Calculated properties

Ga2Co4FeV in R-3m / DFT-r2SCAN / bulk modulus 196 GPa
Pd6TiSc in P4/mmm / DFT-r2SCAN / bulk modulus 177 GPa
GaZn2Au2Sc in P-3m1 / DFT-r2SCAN / bulk modulus 104 GPa
Ca(NH2SO3)2·4H2O in C2/c / r2SCAN+rVV10 / bulk modulus 33 GPa